Calculated properties

| Formula | Space group | Functional | Result |
|---|---|---|---|
| ThCr2Si2-type Ru2BaAs2 | No. 139 | r2SCAN meta-GGA | DOS(EF) 0.34 per eV per atom |
| tetragonal Ga2MgSc3 | No. 123 | r2SCAN meta-GGA | resistivity × MFP, worst axis 40.6 ×10⁻¹⁶ Ω m² |